First-principles data

r2SCAN+rVV10 gives the band of the symmetric Si-Cl stretch of Cl bonded to Si (mixed with the skeletal bend at SiH bonded to two Cl and O; one mode per cell) at the reacting site before the step O-SiHCl2* + H2O → O-SiHCl(OH)* + HCl (earlier: SiHCl3 binds at O-H and loses Cl as HCl) on amorphous SiO2 with 4.1 OH per nm² (1.5 nm² cell) (remark: one small patch, and a learned potential made the glass; less sure, as it couples to atoms that were held) a weight of the assigned motion in the band of 67 %.

r2SCAN+rVV10 gives the band of the bend of H bonded to two Si (one mode per cell) at the reacting site after the step SiH3* → SiH* + H2(g) (at two bonded surface atoms (Ge-SiH3 and Ge-H)) on otherwise hydrogen-terminated Si(110) surface (A_cell = 1.3 nm²) (remark: the product may have lower forms) a weight of the assigned motion in the band of 78 %.

r2SCAN+rVV10 gives the band of the rock of CH3 bonded to Si (the highest in wavenumber of 3 such; 2 modes per cell) at the reacting site after the step N-H* + SiMe3Cl → N-SiMe2Cl* + CH4 on β-Si3N4(0001) functionalized with NH2 at 6.0/nm² and NH at 6.0/nm² (A_cell = 1.5 nm²) (remark: the product may have lower forms) a weight of the assigned motion in the band of 66 %.